Calculated properties

* (1 1 0) La2ScAg surface [P4mm, no. 99], 20.1 Å film: DFT (r2SCAN) density of states within about 0.2 eV of the Fermi level 1.261 states/eV per atom